Formula  Case  Method  Remark  Result
In-Ga-Zn oxide (amorphous, 3:2:1 metal atomic ratio)  H atom (neighbours Ga at 1.64 Å (which has 3 O), Zn at 1.80 Å (4 O); nearest O at 2.60 and 2.60 Å) at an O vacancy holding one H (charge 0; as H on metal; the missing O was bonded to 1 In, 1 Ga and 1 Zn; nearest metals Zn at 1.9 Å, Ga at 1.9 Å, In at 2.2 Å, Ga at 3.3 Å and Ga at 3.8 Å)  HSE06 on r2SCAN geometries  a learned potential made the glass; this form is never the stable one in HSE06  local s spin magnetization inside the PAW sphere 0.009 electrons
Cd on Ga's site in free-standing monolayer GaS  -  rev-vdW-DF2  not checked against measurements  formation energy when neutral (from hcp Cd and solid Ga) 1.39 eV